Simulation summary

Task: estimate the GGA-PBEsol result for MnMo (Cmmm).
Answer: V/N 13.2 Å³ per atom

Q: What does GGA-PBEsol give for InAlO3 (Cm)?
A: The ΔEf is -2.26 eV per atom.

Q: What does r²SCAN+D3(BJ) give for Nb substituting for Zr (site 1 of 2) in HfZr3O8 (I-42m) (1 in 12)?
A: The total spin moment ms of the cell is 1 Bohr magnetons.

Q: What does PBE+D3(BJ) give for a 2D form of Sn₂Zr₂SSe₇ (Cm) (1L nanosheet)?
A: The mean distance to the closest neighbouring atom is 2.652 Å, the geometric thickness (center to center of the outermost atoms) is 3.280 Å, the unit-cell parameter a is 7.460 Å and the cell parameter along the b axis is 13.31 Å.